When a (100) slab of Cs2AuBr7 (I4/mmm, #139) (slab thickness = 8.0 Å) is calculated with r2SCAN meta-GGA, the surface energy is 0.09 J/m2.
When the (001) surface of TiNiP (Pnma) (13.7 Å film) is calculated with r2SCAN meta-GGA, the surface energy is 2.33 J/m2.
When a (110) slab of Hf3In4 (P4/mbm, #127) (slab thickness = 14.3 Å) is calculated with PET-OMAD-S (machine-learned potential), the surface energy is 1.05 J/m2.
We ran HSE06 hybrid DFT on a (010) slab of ZnBi2O4 (C2/m, #12) (slab thickness = 5.1 Å) and found that its surface energy is 0.65 J/m2.
When a (110) slab of Hf2NbCN2 (I4mm, #107) (slab thickness = 9.0 Å) is calculated with HSE06 hybrid DFT (remark: doubtful: it includes the strain energy of another functional's geometry), the surface energy is 1.56 J/m2.
When a (101) slab of Y3ScAg2 (P4/mmm, #123) (slab thickness = 6.8 Å) is calculated with DFT (PBEsol), the surface energy is 1.20 J/m2.
We ran r2SCAN meta-GGA on a (110) slab of HfPd4Zn5 (P4/mmm, #123) (slab thickness = 8.7 Å) and found that its surface energy is 1.42 J/m2.
We ran r²SCAN+rVV10 on the (110) surface of TaRuFeAl (F-43m) (8.5 Å film) and found that its surface energy is 3.10 J/m2.
When a (10-10) slab of Li2IrSi3 (P63/mmc, #194) (slab thickness = 4.3 Å) is calculated with HSE06 hybrid DFT (remark: doubtful: it includes the strain energy of another functional's geometry), the surface energy is 0.97 J/m2.
When a (001) slab of B1 PuSb (slab thickness = 15.3 Å) is calculated with SevenNet-l3i5 (machine-learned potential), the surface energy is 0.38 J/m2.
We ran r2SCAN meta-GGA on a (100) slab of NbRu5 (Cmmm, #65) (slab thickness = 3.8 Å) and found that its surface energy is 2.95 J/m2.
When a (111) slab of Sc2Ir6B (Fm-3m, #225) (slab thickness = 13.8 Å) is calculated with HSE12s (remark: doubtful: it includes the strain energy of another functional's geometry), the surface energy is 2.77 J/m2.
When a (100) slab of V4NiGa (Cmmm, #65) (slab thickness = 3.9 Å) is calculated with DFT-LDA (remark: doubtful: it includes the strain energy of another functional's geometry), the surface energy is 2.61 J/m2.
When the (100) surface of Sc2Pt5Zn (Pbam) (11.1 Å film) is calculated with DFT (PBEsol), the surface energy is 2.24 J/m2.
We ran EAM (force field) on the (110) surface of CoNi3Cu2 (P4mm) (3.5 Å film) and found that its surface energy is 1.82 J/m2.
We ran DFT (PBEsol) on a (110) slab of SnSe (I4/mmm, #139) (slab thickness = 6.0 Å) and found that its surface energy is 0.19 J/m2.
When a (001) slab of TiV3 (Cmcm, #63) (slab thickness = 4.2 Å) is calculated with r²SCAN+rVV10, the surface energy is 2.43 J/m2.
We ran HISS on a (010) slab of Sc2FeSi2 (C2/m, #12) (slab thickness = 5.9 Å) (remark: doubtful: it includes the strain energy of another functional's geometry) and found that its surface energy is 1.29 J/m2.
We ran SevenNet-l3i5 (machine-learned potential) on a (11-20) slab of InSiO3 (P-31m, #162) (slab thickness = 4.8 Å) and found that its surface energy is 0.75 J/m2.
When a (100) slab of U2Fe2Sn (P4/mbm, #127) (slab thickness = 3.6 Å) is calculated with vdW-DF-cx+SOC (remark: doubtful: it includes the strain energy of another functional's geometry), the surface energy is 2.13 J/m2.
When a (100) slab of LaPtAuSi2 (P4/nmm, #129) (slab thickness = 10.8 Å) is calculated with HSE06 hybrid DFT (remark: doubtful: it includes the strain energy of another functional's geometry), the surface energy is 1.40 J/m2.
We ran DFT (PBEsol) on a (11-20) slab of BaZn2Al (R3m, #160) (slab thickness = 6.5 Å) and found that its surface energy is 0.74 J/m2.
When a (11-20) slab of Pt3CuAl6 (P3m1, #156) (slab thickness = 6.3 Å) is calculated with HSE03 (remark: doubtful: it includes the strain energy of another functional's geometry), the surface energy is 1.46 J/m2.
When a (110) slab of Ta8Sn (I4/mmm, #139) (slab thickness = 13.9 Å) is calculated with r2SCAN meta-GGA, the surface energy is 3.01 J/m2.